According to r²SCAN+rVV10, NbOI2-structured monolayer NbOBr2 (at -1% biaxial strain, uniform polarization reversal at fixed lattice, s is the path length over all atoms) (remark: not checked against measurements) has an energy relative to the start at s = 0.09 Å of 3.2 meV per 8-atom cell, an energy relative to the start at s = 0.15 Å of 3.2 meV per 8-atom cell, an energy relative to the start at s = 0.24 Å of 0.0 meV per 8-atom cell, an energy relative to the start at s = 0.3 Å of 2.3 meV per 8-atom cell and an energy relative to the start at s = 0.37 Å of 2.9 meV per 8-atom cell.